DFT results

| Compound | Space group | Method | Result |
|---|---|---|---|
| Fe3SrCsO6 | #4 | r2SCAN+U, by a search for non-collinear orders | total magnetic moment allowing for noncollinear order 0.00 μB per formula unit |
| MnLi4O3 | #194 | r2SCAN+U | maximum magnetic moment on an individual atom 3.89 μ_B; μ0M 0.00 T; E(lowest non-FM order) − E(FM) -123 meV per magnetic atom |
| ZnBaAs2O5 | #15 | r2SCAN | E_form -1.88 eV/atom |
| Pd3Ca2Ge | #166 | derived from r2SCAN and from the RPA on formation and cohesion (on r2SCAN's orbitals) | discrepancy in energy of formation between the random-phase approximation and the exchange-correlation functional 0.04 eV/atom |